Calculated properties

[r2SCAN] BaSrCa₄P₂Sb₂ [I4mm, tetragonal]: bulk modulus B0 = 28 GPa
[PET-OMat-S (machine-learned potential)] Gd₂CoAl₄Ge₂ [I4/mmm, tetragonal], (100) surface plane, film 8.2 angstroms in thickness: surface energy γ = 1.23 J/m^2
[PBEsol] Mn₂AuN [R3̄m, rhombohedral], (112̄0) surface plane, film 8.6 angstroms in thickness: total magnetic moment per atom = 1.25 Bohr magnetons per atom
[SevenNet-l3i5 (machine-learned potential)] Pt2SnBi [P-6m2]: bulk modulus B0 = 115 GPa